DFT results

formula  symmetry  case  functional  remark  result
Ba4Zn  I4/mmm  -  r2SCAN  -  ρ 3.89 g/cm^3; cohesive energy per atom 2.01 eV per atom; N(E$_F$) 0.97 per eV per atom
Ba$_2$Pt$_3$  Cmce  -  r2SCAN  -  magnetic moment 0.00 μB/atom
Y2ZnSi3  Imm2  -  r2SCAN  -  ρ 4.74 g/cm^3; energy above the convex hull of competing phases -9 meV atom⁻¹; cohesive energy per atom 4.67 eV per atom; N(E$_F$) 0.18 per eV per atom
Ca2Mo3O8  Cm  -  r2SCAN  -  ρ 5.11 g/cm^3; energy above the convex hull of competing phases 71 meV atom⁻¹; cohesive energy per atom 5.83 eV per atom
barite-type BaMnO$_4$  -  -  r2SCAN  -  particle elongation (Gibbs–Wulff construction) 1.047; flatness of the equilibrium crystal habit 1.02; area fraction of the dominant facet family in the Wulff shape 37 %; weighted surface energy γ̄ (Wulff shape) 0.37 J m⁻²; E$_f$ of a 5 nm nanoparticle -2.162 eV per atom; equilibrium crystal shape (ECS) sphericity Ψ 0.92
Zr$_4$Cu$_2$N  Fd$\bar{3}$m  neutral vacant N site ($\mathrm{Va_{N}}$)  r2SCAN  -  vacancy-induced change in total magnetic moment 0.22 Bohr magnetons
Cu2ZnGeTe2S2  Pmn21  (110) surface  r2SCAN  -  surface energy 0.25 J m⁻²
K$_2$FeF$_5$  C2/m  (100) facet  r2SCAN+U  -  surface energy 0.26 J m⁻²
Co2NiGe2  Pmma  (012) surface  r2SCAN  -  surface energy 1.74 J m⁻²
baddeleyite-type HfO$_2$  -  -  HSE06 (on a learned potential's structures, which DFT didn't relax again where its forces were small, with any size correction from that potential's own relaxations, and in HSE06's lattice)  here with no correction for the supercell's size  HSE06 migration energy for vacancy-mediated O diffusion along the most favorable pathway 0.85 eV
Ti$_4$MoC$_5$  P6$_3$/mmc  temperature: 300, doping: 20  r2SCAN with spin-orbit coupling  -  n-type conductivity mass at room temperature and a doping level of 10²⁰ cm⁻³ 0.50 m₀; inertial (conductivity) effective mass at room temperature with 10²⁰ holes/cm³ 0.52 m₀
Zr6N5  C2/m  (10-1) surface  r2SCAN  -  vacuum work function 2.68 eV